Computed values

At the r²SCAN level, La2CuGa (Pmmn, no. 59) shows a reflectivity for light of wavelength 450 nm of 56 %, a reflectivity for light of wavelength 550 nm of 58 %, a reflectivity for light of wavelength 633 nm of 64 % and a reflectivity for light of wavelength 650 nm of 64 %.
At the r²SCAN level, Mg2Rh4In2B (I4/mmm) shows a reflectivity for light of wavelength 450 nm of 43 %, a reflectivity for light of wavelength 550 nm of 48 %, a reflectivity for light of wavelength 633 nm of 51 % and a reflectivity for light of wavelength 650 nm of 53 %.
At the r2SCAN+rVV10 level, MgXe2 (P4/nmm, no. 129) shows a reflectivity for light of wavelength 450 nm of 45 %, a reflectivity for light of wavelength 550 nm of 57 %, a reflectivity for light of wavelength 633 nm of 59 % and a reflectivity for light of wavelength 650 nm of 59 %.
According to r²SCAN, Ti3GeN2 (P6_3/mmc, no. 194) has a reflectivity for light of wavelength 450 nm of 51 %, a reflectivity for light of wavelength 550 nm of 64 %, a reflectivity for light of wavelength 633 nm of 69 % and a reflectivity for light of wavelength 650 nm of 70 %.
At the r²SCAN level, La2GeSi3 (Fmmm) shows a reflectivity for light of wavelength 450 nm of 54 %, a reflectivity for light of wavelength 550 nm of 61 %, a reflectivity for light of wavelength 633 nm of 65 % and a reflectivity for light of wavelength 650 nm of 65 %.
At the r²SCAN level, YZrPt2 (P2_1/m, no. 11) shows a reflectivity for light of wavelength 450 nm of 47 %, a reflectivity for light of wavelength 550 nm of 46 %, a reflectivity for light of wavelength 633 nm of 41 % and a reflectivity for light of wavelength 650 nm of 42 %.
According to r²SCAN, Ta6RhSn (Pm-3) has a reflectivity for light of wavelength 450 nm of 58 %, a reflectivity for light of wavelength 550 nm of 65 %, a reflectivity for light of wavelength 633 nm of 69 % and a reflectivity for light of wavelength 650 nm of 69 %.
According to r²SCAN, Ru2CrAl (P4/mmm, no. 123) has a reflectivity for light of wavelength 450 nm of 57 %, a reflectivity for light of wavelength 550 nm of 63 %, a reflectivity for light of wavelength 633 nm of 64 % and a reflectivity for light of wavelength 650 nm of 63 %.
At the r²SCAN level, Sc4RhIr3 (I4/mmm, no. 139) shows a reflectivity for light of wavelength 450 nm of 30 %, a reflectivity for light of wavelength 550 nm of 53 %, a reflectivity for light of wavelength 633 nm of 65 % and a reflectivity for light of wavelength 650 nm of 66 %.
According to r²SCAN, Cu4Au3 (I4/mmm, no. 139) has a reflectivity for light of wavelength 450 nm of 56 %, a reflectivity for light of wavelength 550 nm of 66 %, a reflectivity for light of wavelength 633 nm of 75 % and a reflectivity for light of wavelength 650 nm of 77 %.
According to r²SCAN, HfN (P6_3/mmc, no. 194) has a reflectivity for light of wavelength 450 nm of 57 %, a reflectivity for light of wavelength 550 nm of 67 %, a reflectivity for light of wavelength 633 nm of 70 % and a reflectivity for light of wavelength 650 nm of 69 %.
At the r²SCAN level, Ta2WBe2 (P4/mbm, no. 127) shows a reflectivity for light of wavelength 450 nm of 48 %, a reflectivity for light of wavelength 550 nm of 46 %, a reflectivity for light of wavelength 633 nm of 51 % and a reflectivity for light of wavelength 650 nm of 53 %.
According to r²SCAN, Pd2AgGe4 (R-3m) has a reflectivity for light of wavelength 450 nm of 66 %, a reflectivity for light of wavelength 550 nm of 64 %, a reflectivity for light of wavelength 633 nm of 65 % and a reflectivity for light of wavelength 650 nm of 67 %.
According to r²SCAN, Mg8Pt6Sb (R-3, no. 148) has a reflectivity for light of wavelength 450 nm of 54 %, a reflectivity for light of wavelength 550 nm of 59 %, a reflectivity for light of wavelength 633 nm of 62 % and a reflectivity for light of wavelength 650 nm of 63 %.
According to r2SCAN+rVV10, LaAgBi2 (P4/nmm, no. 129) has a reflectivity for light of wavelength 450 nm of 53 %, a reflectivity for light of wavelength 550 nm of 52 %, a reflectivity for light of wavelength 633 nm of 49 % and a reflectivity for light of wavelength 650 nm of 48 %.
According to r²SCAN, CaLa3Ag4 (P4/mmm, no. 123) has a reflectivity for light of wavelength 450 nm of 45 %, a reflectivity for light of wavelength 550 nm of 54 %, a reflectivity for light of wavelength 633 nm of 50 % and a reflectivity for light of wavelength 650 nm of 51 %.
At the r²SCAN level, Sr2Cu3AgAs4 (P-4m2) shows a reflectivity for light of wavelength 450 nm of 36 %, a reflectivity for light of wavelength 550 nm of 32 %, a reflectivity for light of wavelength 633 nm of 33 % and a reflectivity for light of wavelength 650 nm of 36 %.
According to r²SCAN, HoMo6Se8 (R-3, no. 148) has a reflectivity for light of wavelength 450 nm of 43 %, a reflectivity for light of wavelength 550 nm of 44 %, a reflectivity for light of wavelength 633 nm of 45 % and a reflectivity for light of wavelength 650 nm of 44 %.
According to r2SCAN+rVV10, BiAlS2 (P3m1, no. 156) has a reflectivity for light of wavelength 450 nm of 39 %, a reflectivity for light of wavelength 550 nm of 40 %, a reflectivity for light of wavelength 633 nm of 30 % and a reflectivity for light of wavelength 650 nm of 28 %.
At the r²SCAN level, Zr4Bi3 (I-43d, no. 220) shows a reflectivity for light of wavelength 450 nm of 41 %, a reflectivity for light of wavelength 550 nm of 44 %, a reflectivity for light of wavelength 633 nm of 47 % and a reflectivity for light of wavelength 650 nm of 48 %.
At the r²SCAN level, L10 PdPt (P4/mmm) shows a reflectivity for light of wavelength 450 nm of 70 %, a reflectivity for light of wavelength 550 nm of 75 %, a reflectivity for light of wavelength 633 nm of 78 % and a reflectivity for light of wavelength 650 nm of 79 %.
According to r²SCAN, Sc2ZrN3 (P-3m1) has a reflectivity for light of wavelength 450 nm of 20 %, a reflectivity for light of wavelength 550 nm of 4 %, a reflectivity for light of wavelength 633 nm of 43 % and a reflectivity for light of wavelength 650 nm of 56 %.
According to r²SCAN, Sc5Ni4Cu (P4/mmm) has a reflectivity for light of wavelength 450 nm of 35 %, a reflectivity for light of wavelength 550 nm of 31 %, a reflectivity for light of wavelength 633 nm of 39 % and a reflectivity for light of wavelength 650 nm of 42 %.
According to r²SCAN, Tm2Ni12P7 (P-6, no. 174) has a reflectivity for light of wavelength 450 nm of 40 %, a reflectivity for light of wavelength 550 nm of 46 %, a reflectivity for light of wavelength 633 nm of 49 % and a reflectivity for light of wavelength 650 nm of 49 %.